LDA gives monoclinic TiRuPt2Si8 [P2/m] (at 4 GPa) a mean density of states in a window of roughly ±0.4 eV centred on EF of 0.393 states/eV per atom.